Relaxed structures from a DFT study of C on Si's site next to interstitial H in SiGe (F-43m)

They can include metastable forms and reference structures, such as a clean host or a free molecule. Learned potentials proposed many of the starting structures, and made any amorphous part.

A periodic cell (CGe108HSi107, net moment 1 μB), relaxed in HSE06:
217
Lattice="-0.0001 0 -16.6403 16.6402 0 0.0001 0 -16.6402 0" pbc="T T T"
Ge 16.637 -5.556 -16.635
Ge 2.762 -2.777 -16.629
Ge 13.858 -2.777 -16.635
Ge 16.637 -0.012 -16.629
Si 12.476 -15.257 -15.253
Si 6.858 -15.239 -15.321
Si 4.175 -12.556 -15.321
Si 9.701 -12.483 -15.257
Si 15.257 -12.488 -15.254
Si 1.392 -9.723 -15.259
Si 6.931 -9.713 -15.257
Si 12.48 -9.711 -15.254
Si 4.158 -6.939 -15.253
Si 9.703 -6.935 -15.254
Si 15.252 -6.944 -15.25
Si 6.926 -4.157 -15.254
Si 12.47 -4.162 -15.25
Si 9.691 -1.382 -15.259
Si 1.362 -15.243 -15.229
Si 1.38 -4.169 -15.247
Si 4.171 -1.412 -15.229
Si 15.245 -1.394 -15.247
Ge 8.267 -16.635 -13.915
Ge 5.545 -13.869 -13.862
Ge 11.086 -13.871 -13.87
Ge 2.779 -11.147 -13.915
Ge 8.319 -11.095 -13.869
Ge 13.868 -11.098 -13.871
Ge 0.001 -8.336 -13.868
Ge 5.543 -8.329 -13.87
Ge 11.093 -8.321 -13.87
Ge 2.768 -5.556 -13.864
Ge 13.863 -5.551 -13.867
Ge 8.316 -5.547 -13.871
Ge 11.079 -2.773 -13.868
Ge 16.635 -2.779 -13.862
Ge 2.762 -0.012 -13.864
Ge 13.858 -0.006 -13.864
Ge 16.619 -13.87 -13.846
Ge 5.545 -2.795 -13.846
Si 4.153 -15.262 -12.482
Si 9.676 -15.259 -12.506
Si 15.242 -15.265 -12.469
Si 1.387 -12.488 -12.484
Si 6.933 -12.481 -12.481
Si 12.479 -12.487 -12.484
Si 4.155 -9.738 -12.506
Si 9.707 -9.708 -12.484
Si 15.252 -9.715 -12.479
Si 1.383 -6.944 -12.479
Si 6.927 -6.935 -12.484
Si 12.478 -6.936 -12.479
Si 4.149 -4.172 -12.469
Si 9.699 -4.162 -12.479
Si 15.249 -4.165 -12.476
Si 1.38 -1.394 -12.472
Si 6.926 -1.386 -12.484
Si 12.47 -1.39 -12.479
Ge 2.772 -13.872 -11.093
Ge 8.317 -13.87 -11.097
Ge 13.863 -13.87 -11.089
Ge 0.004 -11.098 -11.094
Ge 5.545 -11.097 -11.097
Ge 11.096 -11.094 -11.099
Ge 2.775 -8.337 -11.104
Ge 8.32 -8.318 -11.099
Ge 13.867 -8.323 -11.094
Ge 0 -5.551 -11.09
Ge 5.544 -5.551 -11.09
Ge 11.092 -5.547 -11.094
Ge 2.768 -2.777 -11.085
Ge 8.316 -2.769 -11.094
Ge 13.863 -2.774 -11.09
Ge 5.542 -0.002 -11.093
Ge 11.077 0.002 -11.104
Ge 16.637 -0.006 -11.085
Si 1.386 -15.257 -9.702
Si 6.931 -15.255 -9.708
Si 12.48 -15.259 -9.706
Si 4.159 -12.483 -9.708
Si 9.71 -12.483 -9.714
Si 15.257 -12.487 -9.706
Si 1.388 -9.711 -9.706
Si 6.932 -9.705 -9.714
Si 12.481 -9.709 -9.708
Si 4.155 -6.934 -9.706
Si 9.705 -6.933 -9.708
Si 15.253 -6.936 -9.705
Si 1.383 -4.162 -9.697
Si 6.927 -4.157 -9.706
Si 12.478 -4.161 -9.705
Si 4.158 -1.388 -9.702
Si 9.703 -1.386 -9.706
Si 15.252 -1.39 -9.696
Ge 0.003 -13.871 -8.312
Ge 5.546 -13.868 -8.32
Ge 11.099 -13.866 -8.326
Ge 2.775 -11.096 -8.319
Ge 8.324 -11.09 -8.33
Ge 13.872 -11.094 -8.323
Ge 0.003 -8.321 -8.32
Ge 5.549 -8.315 -8.326
Ge 11.095 -8.319 -8.321
Ge 2.775 -5.537 -8.304
Ge 8.32 -5.542 -8.323
Ge 13.867 -5.547 -8.318
Ge 0.001 -2.773 -8.305
Ge 5.544 -2.771 -8.312
Ge 11.093 -2.771 -8.32
Ge 2.775 0.001 -8.313
Ge 8.318 0.001 -8.319
Ge 13.877 0.002 -8.304
Si 4.162 -15.252 -6.928
Si 9.715 -15.254 -6.942
Si 15.28 -15.259 -6.903
Si 1.39 -12.483 -6.928
Si 6.938 -12.476 -6.943
Si 12.487 -12.483 -6.936
Si 4.16 -9.699 -6.942
Si 9.708 -9.706 -6.935
Si 15.257 -9.708 -6.933
Si 1.388 -6.935 -6.93
Si 6.932 -6.927 -6.936
Si 12.481 -6.933 -6.932
Si 9.707 -4.157 -6.933
Si 15.252 -4.162 -6.926
Si 4.156 -4.134 -6.903
Si 1.392 -1.382 -6.917
Si 6.931 -1.384 -6.928
Si 12.48 -1.386 -6.93
Ge 8.338 -13.853 -5.564
Ge 5.561 -11.077 -5.564
Ge 11.103 -11.09 -5.551
Ge 8.324 -8.311 -5.551
Ge 0.048 -16.635 -5.494
Ge 5.552 -16.631 -5.538
Ge 2.783 -13.862 -5.538
Ge 13.87 -13.869 -5.543
Ge 0.002 -11.095 -5.546
Ge 2.775 -8.322 -5.544
Ge 13.872 -8.318 -5.547
Ge 0.004 -5.547 -5.543
Ge 5.545 -5.544 -5.543
Ge 11.096 -5.542 -5.547
Ge 8.319 -2.772 -5.546
Ge 13.868 -2.769 -5.543
Ge 2.779 -2.725 -5.494
Ge 11.092 0.001 -5.544
Si 12.481 -15.255 -4.157
Si 6.952 -15.241 -4.178
Si 4.173 -12.463 -4.178
Si 9.717 -12.476 -4.165
Si 15.255 -12.481 -4.159
Si 1.39 -9.713 -4.158
Si 6.938 -9.698 -4.165
Si 12.487 -9.705 -4.158
Si 4.159 -6.933 -4.158
Si 9.71 -6.927 -4.158
Si 15.257 -6.935 -4.154
Si 1.388 -4.157 -4.153
Si 6.933 -4.16 -4.16
Si 12.479 -4.157 -4.154
Si 9.701 -1.384 -4.158
Si 15.257 -1.386 -4.153
Si 1.454 -15.239 -4.085
Si 4.175 -1.32 -4.085
Ge 8.312 -16.631 -2.779
Ge 11.094 -13.868 -2.773
Ge 16.636 -13.869 -2.772
Ge 5.61 -13.805 -2.836
Ge 2.783 -11.103 -2.779
Ge 8.338 -11.077 -2.788
Ge 13.87 -11.097 -2.771
Ge 0.003 -8.329 -2.77
Ge 5.546 -8.321 -2.773
Ge 11.099 -8.315 -2.775
Ge 13.863 -5.551 -2.77
Ge 2.772 -5.548 -2.769
Ge 8.317 -5.544 -2.771
Ge 5.545 -2.779 -2.772
Ge 11.086 -2.771 -2.77
Ge 16.619 -2.795 -2.771
Ge 13.866 -0.002 -2.769
Ge 2.85 -16.565 -2.588
Si 9.701 -15.252 -1.389
Si 15.256 -15.262 -1.379
Si 1.454 -12.556 -1.401
Si 6.952 -12.463 -1.4
Si 12.481 -12.483 -1.386
Si 4.162 -9.713 -1.389
Si 9.716 -9.699 -1.387
Si 15.28 -9.738 -1.382
Si 1.386 -6.939 -1.384
Si 6.931 -6.933 -1.386
Si 12.48 -6.934 -1.382
Si 4.153 -4.158 -1.379
Si 15.242 -4.172 -1.376
Si 9.676 -4.134 -1.382
Si 1.362 -1.412 -1.398
Si 12.476 -1.388 -1.384
Si 6.858 -1.32 -1.401
C 3.633 -15.781 -0.86
H 2.997 -16.417 -0.224
Ge 5.361 -16.564 -0.076
Ge 2.85 -14.053 -0.076
Ge 8.312 -13.862 -0.009
Ge 13.866 -13.872 0.001
Ge 0.049 -11.147 -0.005
Ge 5.552 -11.103 -0.009
Ge 11.092 -11.096 -0.001
Ge 2.775 -8.328 -0.001
Ge 8.318 -8.322 -0.001
Ge 13.877 -8.337 -0.002
Ge 5.542 -5.548 0.001
Ge 11.077 -5.537 -0.002
Ge 8.267 -2.725 -0.005
Ge 11.087 0.001 -0.001

A periodic cell (CGe108HSi107, charge -1), relaxed in HSE06:
217
Lattice="-0.0001 0 -16.6403 16.6402 0 0.0001 0 -16.6402 0" pbc="T T T"
Ge 5.587 -16.609 -16.609
Ge 8.339 -13.857 -16.638
Ge 2.804 -13.827 -16.609
Ge 5.557 -11.075 -16.638
Si 12.501 -15.265 -15.265
Si 9.724 -12.475 -15.252
Si 15.262 -12.494 -15.263
Si 1.387 -9.699 -15.257
Si 6.938 -9.689 -15.252
Si 12.488 -9.707 -15.262
Si 4.149 -6.913 -15.265
Si 9.707 -6.925 -15.262
Si 15.264 -6.912 -15.276
Si 6.92 -4.151 -15.263
Si 12.502 -4.15 -15.276
Si 1.384 -4.054 -15.345
Si 9.714 -1.386 -15.257
Si 15.36 -1.389 -15.345
Si 1.438 -15.216 -15.216
Si 6.968 -15.233 -15.232
Si 4.181 -12.445 -15.232
Si 4.197 -1.336 -15.216
Ge 8.339 -16.638 -13.857
Ge 0.009 -13.86 -13.86
Ge 5.559 -13.855 -13.855
Ge 11.111 -13.874 -13.874
Ge 2.775 -11.075 -13.857
Ge 8.326 -11.088 -13.87
Ge 13.871 -11.102 -13.88
Ge 5.54 -8.303 -13.874
Ge 11.092 -8.322 -13.879
Ge 16.636 -8.308 -13.881
Ge 2.755 -5.486 -13.931
Ge 8.312 -5.543 -13.88
Ge 13.87 -5.544 -13.879
Ge 0.004 -2.769 -13.871
Ge 5.554 -2.764 -13.86
Ge 11.106 -2.778 -13.881
Ge 13.928 -0.019 -13.931
Ge 2.804 -16.609 -13.827
Si 9.724 -15.252 -12.475
Si 15.262 -15.263 -12.494
Si 1.396 -12.478 -12.478
Si 6.943 -12.471 -12.471
Si 12.488 -12.484 -12.483
Si 4.161 -9.689 -12.475
Si 9.71 -9.704 -12.482
Si 15.258 -9.71 -12.494
Si 1.386 -6.9 -12.516
Si 6.93 -6.926 -12.483
Si 12.479 -6.934 -12.496
Si 4.15 -4.151 -12.494
Si 9.704 -4.156 -12.494
Si 15.255 -4.158 -12.488
Si 1.394 -1.38 -12.482
Si 6.935 -1.378 -12.478
Si 12.513 -1.387 -12.516
Si 4.181 -15.233 -12.445
Ge 5.557 -16.638 -11.075
Ge 2.775 -13.857 -11.075
Ge 8.326 -13.87 -11.088
Ge 13.871 -13.88 -11.102
Ge -0.002 -11.104 -11.104
Ge 5.544 -11.088 -11.088
Ge 11.095 -11.098 -11.098
Ge 2.764 -8.3 -11.106
Ge 8.316 -8.319 -11.098
Ge 13.862 -8.328 -11.11
Ge 11.086 -5.551 -11.11
Ge -0.001 -5.544 -11.101
Ge 5.534 -5.543 -11.102
Ge 2.772 -2.77 -11.093
Ge 8.31 -2.775 -11.104
Ge 13.869 -2.775 -11.101
Ge 0.003 -0.002 -11.093
Ge 11.114 -0.009 -11.106
Si 1.387 -15.257 -9.699
Si 6.938 -15.252 -9.689
Si 12.488 -15.262 -9.707
Si 4.161 -12.475 -9.689
Si 9.71 -12.483 -9.704
Si 15.258 -12.494 -9.71
Si 1.387 -9.725 -9.725
Si 6.931 -9.704 -9.704
Si 12.48 -9.712 -9.712
Si 4.152 -6.925 -9.707
Si 9.702 -6.934 -9.712
Si 15.25 -6.944 -9.724
Si 1.383 -4.159 -9.706
Si 6.919 -4.156 -9.71
Si 12.47 -4.164 -9.724
Si 4.157 -1.386 -9.699
Si 9.689 -1.387 -9.725
Si 15.255 -1.391 -9.706
Ge 16.632 -8.352 -8.352
Ge 11.061 -2.782 -8.352
Ge 5.54 -13.874 -8.303
Ge 11.092 -13.88 -8.321
Ge 16.636 -13.881 -8.308
Ge 2.764 -11.106 -8.3
Ge 8.316 -11.098 -8.319
Ge 13.862 -11.11 -8.328
Ge 5.534 -8.322 -8.321
Ge 11.087 -8.326 -8.326
Ge 8.304 -5.551 -8.328
Ge 13.857 -5.557 -8.34
Ge 2.764 -5.547 -8.314
Ge 5.533 -2.778 -8.308
Ge 16.635 -2.779 -8.314
Ge 2.765 -0.009 -8.307
Ge 8.308 -0.009 -8.3
Ge 13.867 -0.009 -8.314
Si 1.372 -6.975 -6.975
Si 12.439 -1.402 -6.974
Si 4.149 -15.265 -6.913
Si 9.707 -15.262 -6.925
Si 15.264 -15.276 -6.912
Si 1.386 -12.516 -6.9
Si 6.93 -12.484 -6.925
Si 12.479 -12.496 -6.934
Si 4.152 -9.707 -6.925
Si 9.702 -9.712 -6.934
Si 15.25 -9.724 -6.944
Si 6.918 -6.934 -6.934
Si 12.473 -6.941 -6.941
Si 4.137 -4.15 -6.912
Si 9.69 -4.164 -6.944
Si 15.236 -4.178 -6.947
Si 1.379 -1.394 -6.915
Si 6.898 -1.387 -6.9
Ge 11.086 -11.11 -5.551
Ge 8.304 -8.328 -5.551
Ge 13.857 -8.34 -5.556
Ge 11.073 -5.557 -5.556
Ge 16.627 -5.602 -5.602
Ge 13.812 -2.787 -5.602
Ge 2.755 -13.931 -5.486
Ge 8.312 -13.88 -5.542
Ge 13.87 -13.879 -5.544
Ge -0.001 -11.101 -5.544
Ge 5.534 -11.102 -5.542
Ge 2.764 -8.314 -5.547
Ge 5.535 -5.544 -5.544
Ge 2.734 -2.789 -5.505
Ge 8.313 -2.775 -5.544
Ge 5.483 -0.019 -5.486
Ge 11.1 -0.009 -5.546
Ge 16.625 -0.04 -5.505
Si 6.92 -15.263 -4.151
Si 4.15 -12.494 -4.151
Si 9.704 -12.494 -4.156
Si 15.256 -12.488 -4.158
Si 1.383 -9.706 -4.159
Si 6.919 -9.71 -4.156
Si 12.47 -9.724 -4.164
Si 9.69 -6.944 -4.164
Si 15.236 -6.948 -4.177
Si 1.292 -4.204 -4.204
Si 6.925 -4.158 -4.158
Si 12.466 -4.178 -4.177
Si 15.21 -1.482 -4.203
Si 9.707 -1.391 -4.159
Si 1.384 -15.345 -4.054
Si 12.502 -15.276 -4.15
Si 4.137 -6.912 -4.15
Si 4.069 -1.389 -4.054
Ge 16.546 -2.868 -2.867
Ge 0.004 -13.871 -2.769
Ge 5.554 -13.86 -2.764
Ge 11.106 -13.881 -2.777
Ge 2.772 -11.093 -2.77
Ge 8.31 -11.104 -2.775
Ge 13.869 -11.101 -2.774
Ge 11.061 -8.352 -2.782
Ge 5.533 -8.308 -2.777
Ge 16.635 -8.314 -2.779
Ge 13.812 -5.602 -2.787
Ge 2.734 -5.505 -2.789
Ge 8.313 -5.544 -2.774
Ge 5.543 -2.769 -2.769
Ge 11.1 -2.779 -2.779
Ge 8.321 -0.002 -2.77
Ge 13.909 -0.04 -2.789
Ge 2.73 -0.043 -2.497
H 1.09 -1.683 -1.683
Si 15.21 -4.204 -1.482
Si 9.715 -15.257 -1.386
Si 15.36 -15.345 -1.389
Si 1.394 -12.482 -1.379
Si 6.935 -12.478 -1.378
Si 12.513 -12.516 -1.387
Si 4.157 -9.699 -1.386
Si 9.689 -9.725 -1.387
Si 15.255 -9.706 -1.39
Si 12.439 -6.975 -1.401
Si 1.379 -6.915 -1.394
Si 6.898 -6.9 -1.387
Si 9.707 -4.159 -1.39
Si 4.069 -4.054 -1.389
Si 6.932 -1.38 -1.379
Si 12.499 -1.394 -1.394
Si 4.198 -15.216 -1.336
C 1.728 -1.046 -1.046
Ge 13.928 -13.931 -0.018
Ge 0.003 -11.093 -0.002
Ge 11.114 -11.106 -0.009
Ge 2.765 -8.307 -0.009
Ge 8.308 -8.3 -0.009
Ge 13.867 -8.314 -0.009
Ge 5.483 -5.486 -0.018
Ge 11.1 -5.547 -0.009
Ge 16.625 -5.505 -0.04
Ge 8.321 -2.77 -0.002
Ge 13.909 -2.789 -0.04
Ge 2.73 -2.497 -0.044
Ge 0.277 -0.043 -0.043
Ge 11.106 -0.009 -0.009
